First-principles data

compound; method; remark; distance from the Ge atom to its nearest neighbour, Se (charge +1) [Å]; Bader charge of the Ge atom (charge +1) [e]; distance from the Ge atom to its nearest neighbour, Se (charge 0) [Å]; Bader charge of the Ge atom (charge 0) [e]; net spin moment (charge -1) [μB]; distance from the Ge atom to its nearest neighbour, Se (charge -1) [Å]
free-standing 2H-WSe₂ monolayer with Ge at the W site; DFT-HSE06; such sites, shapes and spins missed their lab check; 2.56; 1.02; 2.44; 0.91; 1; 2.52